Task: estimate the r2SCAN result for InAu6Li in P-6m2, no. 187.
Answer: gold 5d density of states at the Fermi energy per eV per gold atom 0.082, indium 5s density of states at the Fermi energy per eV per indium atom 0.10 and indium 5p density of states at the Fermi energy per eV per indium atom 0.35